Simulation summary

According to GGA-PBEsol, grain boundary diffusion of Co along the Σ7 (321)[-111] symmetric tilt boundary in fcc Cu (remark: the same calculation in r2SCAN missed its lab check) has an E(substitutional Co) − E(most stable Co state there) of 0.00 eV, an energy of the Co_Cu–V_Cu pair relative to the most stable Co state there of 0.38 eV and an energy of interstitial or interstitialcy Co above the most favourable Co configuration there of 0.52 eV.